Relaxed structures from a DFT study of these cases:
- a regular C-C bond with added Cl near the interface of SiO2 on the polar faces of 4H-SiC (model 4)
- a regular C-C bond near the interface of SiO2 on the polar faces of 4H-SiC (model 4)

They can include metastable forms and reference structures, such as a clean host or a free molecule. Learned potentials proposed many of the starting structures, and made any amorphous part.

A periodic cell (C92ClH8O62Si118, charge -1), relaxed in r2SCAN:
281
Lattice="11.0972 0 0 -0.4268 11.089 0 -0.2095 -0.4619 25.8273" pbc="T T T"
C 8.887 4.115 0.644
C 10.215 9.213 0.55
C 1.647 0.39 0.701
C 9.738 1.119 0.71
C 6.714 1.916 0.679
C 0.764 3.326 0.7
C 7.178 9.964 0.684
C 4.182 10.662 0.733
C 3.77 2.571 0.818
C 5.921 4.714 0.802
C 2.946 5.53 0.767
C -0.045 6.275 0.75
C 8.045 7.03 0.784
C 5.071 7.733 0.816
C 2.183 8.556 0.755
Si 6.315 0.151 1.254
Si 0.351 1.605 1.336
Si 8.45 2.367 1.295
Si 2.48 3.813 1.348
Si 10.595 4.565 1.337
Si 1.679 6.783 1.297
Si 9.769 7.517 1.302
Si 0.806 9.744 1.305
Si 8.921 10.457 1.256
Si 3.35 0.839 1.369
Si 7.627 5.301 1.367
Si 4.644 6.003 1.356
Si 6.77 8.236 1.377
Si 5.445 3.054 1.508
Si 3.842 8.967 1.507
C 6.345 0.127 3.188
C 0.361 1.595 3.223
C 8.467 2.345 3.204
C 2.487 3.809 3.243
C 10.6 4.554 3.226
C 1.659 6.787 3.209
C 9.762 7.521 3.207
C 0.793 9.722 3.204
C 8.91 10.459 3.175
C 3.352 0.843 3.254
C 5.474 3.057 3.339
C 7.621 5.291 3.252
C 4.652 6.014 3.254
C 6.772 8.254 3.256
C 3.807 8.983 3.337
Si 9.747 1.101 3.834
Si -0.056 6.287 3.841
Si 10.181 9.235 3.842
Si 7.198 9.983 3.841
Si 1.639 0.359 3.86
Si 6.775 1.831 3.881
Si 3.756 2.57 3.902
Si 0.78 3.321 3.863
Si 8.899 4.059 3.867
Si 5.921 4.795 3.905
Si 2.928 5.538 3.858
Si 8.059 7.021 3.866
Si 5.081 7.739 3.907
Si 2.072 8.495 3.876
Si 4.225 10.724 3.889
C 1.638 0.361 5.743
C 9.744 1.1 5.727
C 0.779 3.317 5.743
C 8.897 4.053 5.749
C 2.923 5.538 5.74
C -0.065 6.279 5.73
C 8.049 7.016 5.748
C 10.176 9.238 5.729
C 7.193 9.981 5.735
C 6.771 1.834 5.764
C 3.767 2.574 5.769
C 5.918 4.795 5.774
C 5.067 7.75 5.774
C 2.064 8.498 5.752
C 4.215 10.72 5.765
Si 8.047 0.606 6.396
Si 5.06 1.349 6.41
Si 2.059 2.091 6.389
Si 10.172 2.821 6.388
Si 7.196 3.56 6.405
Si 4.202 4.302 6.388
Si 1.212 5.043 6.37
Si 9.326 5.779 6.378
Si 6.341 6.52 6.401
Si 3.35 7.262 6.384
Si 0.356 8.004 6.377
Si 8.468 8.746 6.375
Si 5.492 9.483 6.399
Si 2.5 10.225 6.386
Si 10.597 10.963 6.373
C 11.022 -0.121 8.259
C 8.04 0.606 8.285
C 5.056 1.345 8.297
C 2.061 2.099 8.268
C 10.167 2.819 8.284
C 7.192 3.559 8.297
C 4.202 4.294 8.262
C 1.211 5.041 8.25
C 9.317 5.777 8.266
C 6.326 6.519 8.277
C 3.347 7.26 8.263
C 0.352 8.004 8.266
C 8.459 8.744 8.265
C 5.486 9.482 8.292
C 2.498 10.226 8.273
Si 1.639 0.381 8.886
Si 9.738 1.093 8.928
Si 6.759 1.834 8.936
Si 3.77 2.577 8.91
Si 0.778 3.325 8.91
Si 8.901 4.055 8.926
Si 5.898 4.79 8.909
Si 2.926 5.522 8.879
Si -0.068 6.265 8.88
Si 8.028 7.011 8.885
Si 5.048 7.756 8.913
Si 2.071 8.494 8.885
Si 10.165 9.248 8.882
Si 7.191 9.977 8.928
Si 4.203 10.711 8.937
C 1.635 0.39 10.745
C 2.927 5.51 10.737
C 9.721 1.09 10.83
C 6.755 1.835 10.822
C 3.769 2.568 10.78
C 0.77 3.332 10.794
C 8.901 4.061 10.827
C 5.889 4.787 10.782
C -0.064 6.263 10.75
C 8.02 7.008 10.751
C 5.041 7.76 10.805
C 2.068 8.487 10.757
C 10.167 9.25 10.754
C 7.191 9.977 10.829
C 4.199 10.704 10.837
Si 9.746 7.507 11.317
Si 0.795 9.75 11.339
Si 0.343 1.604 11.394
Si 2.497 3.788 11.429
Si 7.588 5.28 11.414
Si 4.608 6.02 11.394
Si 1.657 6.737 11.354
Si 6.759 8.25 11.42
Si 6.334 0.12 11.473
Si 3.336 0.865 11.455
Si 8.451 2.345 11.479
Si 5.455 3.058 11.459
Si 10.612 4.573 11.488
Si 3.745 8.974 11.47
Si 8.897 10.442 11.498
C 9.739 7.504 13.133
C 0.319 1.609 13.248
C 1.693 6.679 13.199
C 0.831 9.783 13.171
C 7.551 5.271 13.298
C 4.587 6.019 13.273
C 6.766 8.246 13.312
C 6.328 0.127 13.389
C 3.372 1.046 13.407
C 8.422 2.366 13.396
C 5.257 2.999 13.392
C 2.636 3.636 13.353
C 3.721 8.969 13.438
C 10.638 4.598 13.488
C 8.904 10.413 13.515
C 3.756 2.565 13.689
Si 8.087 7.013 13.808
Si 1.617 0.4 13.862
Si 5.792 4.754 13.91
Si 2.922 5.429 13.898
Si -0.008 6.468 13.925
Si 5.075 7.703 13.918
Si 1.888 8.419 13.914
Si 10.338 9.102 13.924
Si 4.162 10.749 13.95
Si 9.732 1.116 13.967
Si 6.691 1.883 14.026
Si 0.852 3.27 13.966
Si 8.851 4.112 14.017
Si 7.13 9.943 14.047
C 0.364 8.012 15.141
O 8.428 6.997 15.422
O 1.232 0.309 15.476
O 5.66 4.925 15.544
O 2.835 5.439 15.542
O 5.375 7.534 15.538
O 9.909 1.245 15.605
O 0.786 2.979 15.602
O 4.261 10.573 15.614
O 6.904 1.96 15.664
O 8.618 4.37 15.652
O 6.803 9.883 15.698
Si 0.332 1.505 16.152
H 0.366 8.078 16.222
H 3.748 0.572 16.349
Si 8.465 5.771 16.484
Si 5.624 6.241 16.504
Si 5.497 10.207 16.625
Cl 3.244 1.656 16.885
Si 2.93 5.54 17.146
Si 6.766 1.885 17.269
O 7.059 6.061 17.3
O 9.795 5.795 17.4
O 1.467 6.145 17.549
O 4.327 6.337 17.479
O 6.202 0.404 17.558
O 0.35 1.447 17.743
O 5.725 3.012 17.757
O 4.917 9.204 17.784
O 3.252 4.211 18.024
O 8.092 1.944 18.236
Si -0.007 6.253 18.232
O -0.326 7.808 18.595
Si 4.549 3.527 18.738
Si 0.226 0.917 19.245
O 10.499 10.418 19.228
Si 4.611 9.658 19.324
O 3.981 -0.214 19.458
O 3.883 2.392 19.642
O 0.065 5.283 19.552
Si 0.002 8.985 19.654
Si 8.525 1.979 19.811
O 5.406 4.448 19.788
O 1.604 9.061 19.793
O 10.146 1.818 19.919
O 1.639 1.033 20.03
O 5.999 10.027 20.006
Si 3.253 1.032 20.178
O 2.274 6.515 20.24
O 4.05 8.419 20.217
O 7.918 3.39 20.383
Si 2.552 8.064 20.645
O 7.982 0.78 20.78
Si 1.113 5.488 20.751
Si 6.458 3.913 20.905
O 8.276 9.281 20.949
O -0.493 8.493 21.12
Si 7.094 10.36 21.102
O 1.84 4.184 21.388
O 5.827 2.609 21.623
O 8.597 6.755 21.743
O 3.646 1.07 21.771
Si 9.173 8.266 21.812
O 6.586 5.123 21.963
O 0.422 6.192 22.038
O 2.169 8.232 22.228
Si 4.575 2.159 22.519
O 6.564 10.072 22.61
Si 7.531 6.116 22.791
Si 2.454 4.382 22.895
O 3.783 3.503 22.965
Si 1.411 7.036 23.041
O 2.634 5.96 23.31
O 6.663 7.383 23.405
O 9.189 8.572 23.418
Si 6.26 8.95 23.742
O 5.206 1.535 23.888
O 8.297 5.195 23.926
O 4.651 9.027 23.948
O 7.653 2.564 24.041
O 2.977 -0.351 24.136
O 1.027 1.44 24.1
O 10.121 3.222 24.09
O 1.454 3.947 24.063
O -0.016 10.069 24.07
O 0.337 7.476 24.176
Si 10.382 8.688 24.52
Si 8.666 3.727 24.586
Si 1.484 0.007 24.675
Si 0.482 2.846 24.683
Si 6.273 2.279 24.855
Si 3.474 9.622 24.871
O 7.045 9.486 25.056
O 5.741 3.84 25.21
O 2.46 8.324 25.192
H 9.532 0.667 25.437
H 2.774 5.078 25.504
H -0.259 5.795 25.483
H 7.795 6.571 25.522
H 3.625 2.121 25.552
H 4.802 7.275 25.551

A periodic cell (C92ClH8O62Si118, charge -1), relaxed in r2SCAN:
281
Lattice="11.0972 0 0 -0.4268 11.089 0 -0.2095 -0.4619 25.8273" pbc="T T T"
C 8.893 4.114 0.646
C 10.221 9.209 0.552
C 1.653 0.388 0.706
C 9.745 1.118 0.714
C 6.719 1.913 0.684
C 0.77 3.324 0.706
C 7.183 9.96 0.686
C 4.187 10.66 0.737
C 3.776 2.57 0.824
C 5.927 4.712 0.807
C 2.953 5.529 0.773
C -0.037 6.274 0.756
C 8.052 7.028 0.787
C 5.077 7.732 0.821
C 2.189 8.555 0.762
Si 6.321 0.148 1.257
Si 0.359 1.603 1.341
Si 8.457 2.366 1.298
Si 10.602 4.564 1.341
Si 1.686 6.782 1.303
Si 9.777 7.515 1.307
Si 0.812 9.742 1.31
Si 8.927 10.454 1.258
Si 3.356 0.837 1.374
Si 2.487 3.813 1.354
Si 7.634 5.3 1.371
Si 4.651 6.002 1.361
Si 6.776 8.234 1.381
Si 5.452 3.053 1.514
Si 3.848 8.967 1.513
C 6.355 0.126 3.192
C 0.371 1.595 3.228
C 8.477 2.345 3.208
C 10.61 4.554 3.231
C 1.669 6.787 3.216
C 9.772 7.52 3.212
C 0.803 9.722 3.211
C 8.919 10.458 3.177
C 3.361 0.844 3.261
C 5.483 3.057 3.345
C 2.497 3.81 3.251
C 7.631 5.291 3.258
C 4.662 6.014 3.26
C 6.782 8.253 3.261
C 3.816 8.984 3.344
Si 9.757 1.101 3.838
Si -0.046 6.287 3.847
Si 10.191 9.235 3.848
Si 7.208 9.982 3.845
Si 1.649 0.36 3.867
Si 6.785 1.83 3.885
Si 3.766 2.571 3.911
Si 0.791 3.321 3.87
Si 8.91 4.059 3.871
Si 5.931 4.796 3.911
Si 2.938 5.539 3.866
Si 8.069 7.022 3.871
Si 5.091 7.74 3.914
Si 2.082 8.495 3.883
Si 4.235 10.724 3.896
C 9.757 1.101 5.731
C 2.935 5.539 5.749
C -0.052 6.28 5.736
C 10.189 9.24 5.734
C 7.204 9.981 5.737
C 1.652 0.364 5.75
C 6.783 1.835 5.768
C 3.78 2.575 5.78
C 0.793 3.317 5.75
C 8.911 4.054 5.753
C 5.93 4.798 5.78
C 8.062 7.018 5.753
C 5.078 7.752 5.781
C 2.077 8.499 5.76
C 4.227 10.723 5.772
Si 8.059 0.606 6.396
Si 5.073 1.351 6.418
Si 2.073 2.093 6.402
Si 10.186 2.821 6.394
Si 7.211 3.562 6.407
Si 4.215 4.304 6.397
Si 1.225 5.044 6.379
Si 9.34 5.781 6.384
Si 6.353 6.524 6.406
Si 3.362 7.262 6.396
Si 0.368 8.006 6.386
Si 8.481 8.749 6.38
Si 5.503 9.485 6.406
Si 2.512 10.225 6.395
Si 10.612 10.964 6.378
C -0.058 -0.117 8.263
C 8.054 0.605 8.282
C 5.074 1.347 8.309
C 2.079 2.102 8.285
C 10.185 2.819 8.29
C 7.212 3.563 8.297
C 4.22 4.3 8.275
C 1.224 5.042 8.259
C 9.333 5.781 8.271
C 6.341 6.527 8.28
C 3.359 7.259 8.279
C 0.365 8.006 8.273
C 8.475 8.751 8.267
C 5.498 9.486 8.3
C 2.512 10.226 8.28
Si 1.654 0.377 8.897
Si 9.75 1.092 8.927
Si 6.786 1.838 8.934
Si 3.792 2.583 8.928
Si 0.792 3.33 8.924
Si 8.92 4.059 8.933
Si 5.924 4.799 8.907
Si 2.934 5.522 8.895
Si -0.054 6.268 8.892
Si 8.047 7.02 8.888
Si 5.061 7.76 8.923
Si 2.08 8.497 8.902
Si 10.181 9.253 8.892
Si 7.206 9.98 8.935
Si 4.213 10.71 8.947
C 8.042 7.027 10.748
C 1.657 0.391 10.753
C 9.737 1.084 10.815
C 6.795 1.839 10.815
C 3.811 2.581 10.813
C 0.789 3.332 10.807
C 8.925 4.066 10.829
C 5.926 4.803 10.774
C 2.935 5.503 10.76
C -0.049 6.267 10.758
C 5.054 7.761 10.811
C 2.076 8.492 10.772
C 10.182 9.259 10.76
C 7.2 9.984 10.832
C 4.208 10.705 10.848
Si 9.767 7.518 11.326
Si 0.347 1.595 11.404
Si 5.53 3.08 11.437
Si 7.628 5.306 11.409
Si 4.626 6.02 11.404
Si 1.668 6.743 11.369
Si 6.772 8.257 11.43
Si 0.803 9.757 11.374
Si 6.347 0.131 11.49
Si 3.354 0.875 11.455
Si 8.495 2.343 11.484
Si 2.511 3.773 11.453
Si 10.628 4.579 11.51
Si 3.755 8.974 11.483
Si 8.907 10.443 11.51
C 9.764 7.516 13.136
C 0.28 1.578 13.236
C 1.709 6.677 13.208
C 0.811 9.784 13.206
C 3.309 0.924 13.338
C 5.658 3.127 13.303
C 2.498 3.66 13.344
C 7.625 5.337 13.283
C 4.611 6.017 13.276
C 6.774 8.253 13.319
C 6.344 0.15 13.397
C 8.515 2.362 13.402
C 3.731 8.977 13.437
C 10.628 4.606 13.496
C 8.9 10.4 13.522
H 4.665 2.853 13.638
Si 8.127 7.048 13.812
Si 1.612 0.455 13.901
Si 5.92 4.847 13.887
Si 2.935 5.419 13.897
Si 0.003 6.462 13.932
Si 5.077 7.716 13.925
Si 1.885 8.428 13.925
Si 10.348 9.098 13.938
Si 9.759 1.083 13.985
Si 6.829 1.885 14.019
Si 0.81 3.219 13.988
Si 8.882 4.136 14.014
Si 4.164 10.762 13.972
C 2.845 2.265 14.053
Si 7.127 9.949 14.062
C 0.368 8 15.155
O 8.438 7.018 15.431
O 1.337 0.371 15.537
O 5.741 4.962 15.516
O 2.838 5.458 15.535
O 5.362 7.546 15.548
O 9.946 1.145 15.633
Cl 3.659 2.433 15.635
O 0.644 3.026 15.637
O 8.61 4.384 15.643
O 4.222 10.575 15.606
O 6.983 1.959 15.659
O 6.776 9.896 15.704
Si 0.35 1.51 16.178
H 0.378 8.06 16.236
Si 8.471 5.781 16.482
Si 5.644 6.254 16.504
Si 5.44 10.221 16.606
Si 2.927 5.532 17.14
Si 6.739 1.877 17.246
O 7.073 6.081 17.314
O 9.803 5.776 17.394
O 6.159 0.411 17.549
O 1.474 6.156 17.549
O 4.344 6.294 17.479
O 5.639 2.98 17.674
O 0.476 1.454 17.77
O 4.908 9.196 17.776
O 3.207 4.195 18.017
O 8.041 1.959 18.24
Si -0.004 6.238 18.226
O -0.348 7.785 18.602
Si 4.505 3.495 18.7
Si 0.231 0.897 19.248
O 10.492 10.4 19.203
Si 4.595 9.636 19.312
O 3.93 -0.267 19.453
O 3.821 2.287 19.483
O 0.074 5.258 19.541
Si -0.01 8.968 19.646
Si 8.508 1.969 19.802
O 5.374 4.378 19.769
O 1.592 9.024 19.781
O 10.129 1.801 19.878
O 5.964 10.041 20.016
O 1.608 0.982 20.099
Si 3.226 0.987 20.174
O 2.283 6.485 20.242
O 4.049 8.388 20.205
O 7.916 3.383 20.386
Si 2.55 8.039 20.633
Si 1.113 5.465 20.744
O 7.979 0.77 20.778
Si 6.448 3.895 20.889
O 8.25 9.264 20.943
O -0.507 8.5 21.121
Si 7.076 10.353 21.098
O 1.837 4.163 21.392
O 5.822 2.59 21.608
O 8.592 6.747 21.742
O 3.654 1.083 21.752
Si 9.161 8.262 21.809
O 6.569 5.122 21.933
O 0.417 6.178 22.025
O 2.164 8.219 22.216
Si 4.579 2.155 22.52
O 6.56 10.07 22.614
Si 7.516 6.105 22.776
Si 2.456 4.374 22.895
O 3.794 3.505 22.96
Si 1.403 7.026 23.027
O 2.627 5.953 23.305
O 6.653 7.375 23.396
O 9.186 8.57 23.416
Si 6.258 8.944 23.742
O 5.208 1.534 23.889
O 8.276 5.182 23.915
O 7.658 2.554 24.046
O 4.649 9.023 23.952
O 2.98 -0.35 24.138
O 1.016 1.432 24.106
O 10.127 3.233 24.093
O 1.47 3.932 24.072
O -0.01 10.06 24.072
O 0.336 7.467 24.167
Si 10.383 8.681 24.516
Si 8.666 3.725 24.586
Si 1.485 0.002 24.679
Si 0.485 2.843 24.688
Si 6.277 2.274 24.859
Si 3.475 9.621 24.875
O 7.046 9.473 25.058
O 5.747 3.835 25.215
O 2.458 8.326 25.198
H 9.54 0.666 25.441
H 2.78 5.077 25.51
H -0.25 5.795 25.489
H 7.803 6.568 25.525
H 3.631 2.121 25.558
H 4.808 7.275 25.556

A periodic cell (C92ClH8O62Si118, net moment 1 μB), relaxed in r2SCAN:
281
Lattice="11.0972 0 0 -0.4268 11.089 0 -0.2095 -0.4619 25.8273" pbc="T T T"
C 8.887 4.112 0.65
C 10.213 9.21 0.552
C 1.646 0.387 0.705
C 9.737 1.117 0.714
C 6.713 1.914 0.684
C 0.764 3.324 0.704
C 7.177 9.961 0.688
C 4.181 10.66 0.737
C 3.769 2.569 0.823
C 5.92 4.712 0.807
C 2.945 5.528 0.771
C -0.046 6.273 0.755
C 8.044 7.028 0.79
C 5.07 7.731 0.821
C 2.182 8.554 0.758
Si 6.314 0.149 1.254
Si 0.351 1.603 1.336
Si 8.45 2.365 1.296
Si 2.479 3.811 1.349
Si 10.595 4.563 1.338
Si 1.678 6.781 1.297
Si 9.768 7.515 1.304
Si 0.804 9.742 1.304
Si 8.92 10.454 1.257
Si 3.349 0.836 1.37
Si 7.627 5.299 1.369
Si 4.643 6.002 1.357
Si 6.769 8.234 1.379
Si 5.445 3.052 1.51
Si 3.841 8.965 1.508
C 6.345 0.124 3.193
C 0.36 1.594 3.227
C 8.467 2.343 3.209
C 2.487 3.808 3.249
C 10.6 4.552 3.231
C 1.659 6.785 3.213
C 9.761 7.519 3.212
C 0.792 9.72 3.208
C 8.909 10.457 3.18
C 3.351 0.841 3.26
C 5.473 3.055 3.344
C 7.621 5.289 3.259
C 4.652 6.013 3.259
C 6.772 8.252 3.263
C 3.806 8.981 3.342
Si 9.747 1.099 3.835
Si -0.057 6.286 3.841
Si 10.18 9.233 3.843
Si 7.198 9.981 3.842
Si 1.638 0.357 3.858
Si 6.775 1.828 3.88
Si 3.755 2.568 3.903
Si 0.779 3.319 3.862
Si 8.9 4.057 3.867
Si 5.921 4.793 3.905
Si 2.928 5.537 3.857
Si 8.058 7.02 3.867
Si 5.081 7.738 3.908
Si 2.072 8.493 3.875
Si 4.224 10.721 3.888
C 1.638 0.359 5.747
C 9.744 1.098 5.735
C 0.778 3.315 5.747
C 2.923 5.537 5.745
C -0.065 6.278 5.734
C 10.175 9.237 5.736
C 7.192 9.98 5.741
C 6.772 1.832 5.769
C 3.767 2.572 5.777
C 8.898 4.051 5.755
C 5.918 4.794 5.779
C 8.048 7.014 5.755
C 5.067 7.748 5.781
C 2.064 8.496 5.757
C 4.215 10.718 5.77
Si 8.046 0.604 6.396
Si 5.061 1.346 6.406
Si 2.057 2.089 6.386
Si 10.173 2.819 6.388
Si 7.197 3.558 6.403
Si 4.202 4.302 6.385
Si 1.212 5.042 6.368
Si 9.326 5.778 6.378
Si 6.34 6.518 6.402
Si 3.35 7.26 6.384
Si 0.355 8.003 6.377
Si 8.468 8.744 6.376
Si 5.491 9.482 6.399
Si 2.499 10.223 6.384
Si 10.598 10.961 6.374
C 11.023 -0.121 8.268
C 8.039 0.605 8.293
C 5.059 1.341 8.3
C 2.058 2.097 8.272
C 10.17 2.817 8.293
C 7.194 3.558 8.302
C 4.203 4.296 8.266
C 1.21 5.04 8.254
C 9.318 5.776 8.272
C 6.325 6.517 8.287
C 3.347 7.257 8.271
C 0.351 8.003 8.271
C 8.459 8.743 8.271
C 5.485 9.481 8.3
C 2.497 10.223 8.277
Si 1.64 0.375 8.883
Si 9.737 1.092 8.928
Si 6.763 1.837 8.934
Si 3.771 2.576 8.892
Si 0.778 3.329 8.907
Si 8.902 4.056 8.928
Si 5.902 4.787 8.906
Si 2.921 5.522 8.876
Si -0.069 6.265 8.88
Si 8.03 7.01 8.887
Si 5.048 7.755 8.914
Si 2.068 8.491 8.885
Si 10.165 9.246 8.884
Si 7.193 9.975 8.929
Si 4.2 10.706 8.932
C 2.923 5.508 10.745
C 1.639 0.385 10.752
C 9.723 1.089 10.834
C 6.758 1.839 10.832
C 3.77 2.568 10.767
C 0.772 3.335 10.803
C 8.903 4.061 10.833
C 5.892 4.782 10.792
C -0.066 6.264 10.754
C 8.02 7.008 10.757
C 5.041 7.757 10.81
C 2.066 8.484 10.761
C 10.166 9.25 10.761
C 7.19 9.979 10.833
C 4.196 10.699 10.844
Si 9.746 7.507 11.322
Si 0.792 9.743 11.342
Si 3.339 0.867 11.427
Si 0.342 1.603 11.398
Si 5.452 3.057 11.438
Si 2.499 3.785 11.409
Si 7.593 5.283 11.416
Si 4.607 6.02 11.398
Si 1.652 6.739 11.357
Si 6.76 8.25 11.424
Si 6.336 0.118 11.48
Si 8.459 2.345 11.484
Si 10.608 4.578 11.489
Si 3.743 8.966 11.47
Si 8.897 10.441 11.504
C 9.739 7.503 13.138
C 0.312 1.607 13.25
C 1.691 6.677 13.204
C 0.834 9.784 13.176
C 2.629 3.639 13.337
C 7.551 5.27 13.301
C 4.585 6.025 13.273
C 6.768 8.247 13.316
C 6.332 0.124 13.392
C 3.373 1.038 13.382
C 8.424 2.364 13.405
C 5.262 3.002 13.38
C 3.72 8.968 13.438
C 10.637 4.6 13.491
C 8.905 10.411 13.524
C 3.754 2.565 13.605
Si 8.087 7.014 13.816
Si 1.605 0.401 13.858
Si 5.792 4.772 13.911
Si 2.927 5.442 13.903
Si -0.011 6.47 13.934
Si 5.079 7.708 13.922
Si 1.887 8.416 13.921
Si 10.338 9.101 13.931
Si 9.732 1.11 13.982
Si 6.699 1.871 14.032
Si 0.833 3.264 13.963
Si 8.851 4.113 14.027
Si 4.176 10.737 13.951
Si 7.134 9.94 14.059
C 0.366 8.013 15.146
O 8.427 6.995 15.426
O 1.271 0.325 15.477
O 5.655 4.923 15.54
O 2.825 5.41 15.541
O 5.383 7.532 15.535
O 9.93 1.23 15.617
O 0.777 2.987 15.596
O 4.245 10.563 15.61
O 6.893 1.982 15.662
O 8.614 4.369 15.656
O 6.794 9.895 15.703
Si 0.352 1.506 16.162
H 0.366 8.081 16.227
H 3.786 0.672 16.286
Si 8.464 5.77 16.494
Si 5.622 6.241 16.507
Cl 3.351 1.855 16.632
Si 5.486 10.215 16.633
Si 2.92 5.547 17.152
Si 6.759 1.903 17.276
O 7.053 6.057 17.3
O 9.796 5.793 17.4
O 6.16 0.433 17.542
O 1.458 6.155 17.535
O 4.316 6.35 17.464
O 0.426 1.443 17.745
O 5.749 3.054 17.77
O 4.932 9.205 17.789
O 3.251 4.228 18.034
O 8.091 1.925 18.227
Si -0.01 6.258 18.239
O -0.334 7.812 18.591
Si 4.548 3.535 18.747
Si 0.236 0.917 19.249
O 10.498 10.422 19.218
Si 4.6 9.664 19.328
O 3.944 -0.225 19.412
O 0.07 5.28 19.548
O 3.876 2.354 19.578
Si -0.006 8.987 19.655
Si 8.528 1.976 19.806
O 5.381 4.447 19.816
O 1.595 9.056 19.796
O 10.152 1.834 19.887
O 5.967 10.082 20.021
O 1.635 1.028 20.054
Si 3.25 1.019 20.172
O 2.275 6.513 20.233
O 4.046 8.423 20.218
O 7.909 3.387 20.363
Si 2.547 8.061 20.647
O 8.012 0.775 20.784
Si 1.115 5.486 20.751
Si 6.457 3.906 20.911
O 8.243 9.257 20.936
O -0.51 8.5 21.117
Si 7.088 10.364 21.107
O 1.841 4.181 21.385
O 5.833 2.591 21.613
O 8.596 6.745 21.746
O 3.666 1.06 21.755
Si 9.158 8.262 21.809
O 6.591 5.109 21.975
O 0.421 6.192 22.032
O 2.166 8.228 22.23
Si 4.583 2.149 22.517
O 6.568 10.078 22.618
Si 7.53 6.112 22.797
O 3.79 3.496 22.95
Si 2.459 4.376 22.892
Si 1.408 7.031 23.042
O 2.631 5.954 23.309
O 6.661 7.382 23.404
O 9.183 8.574 23.414
Si 6.261 8.95 23.744
O 5.209 1.532 23.89
O 8.296 5.198 23.938
O 7.655 2.565 24.046
O 4.652 9.027 23.951
O 2.977 -0.35 24.139
O 1.016 1.433 24.103
O 10.125 3.231 24.094
O 1.468 3.933 24.065
O -0.014 10.061 24.072
O 0.333 7.468 24.177
Si 10.378 8.682 24.516
Si 8.668 3.728 24.59
Si 1.482 0.002 24.676
Si 0.484 2.844 24.683
Si 6.274 2.278 24.857
Si 3.473 9.62 24.872
O 7.046 9.48 25.062
O 5.738 3.836 25.215
O 2.458 8.323 25.195
H 9.53 0.664 25.442
H 2.773 5.075 25.508
H -0.261 5.794 25.488
H 7.794 6.569 25.528
H 3.626 2.119 25.557
H 4.803 7.274 25.555
